Calculated properties

Task: estimate the r2SCAN+rVV10 result for the reaction Co* + WCl6(g) → [1 W in Co's place, with 4 Cl adsorbed]* + CoCl2(g) at a top Co atom (originally bonded to 5 O) on bare CoO(100) (1.42 nm² cell) (remark: not checked against measurements).
Answer: conversion energy ΔE<sub>conv</sub> -3.63 eV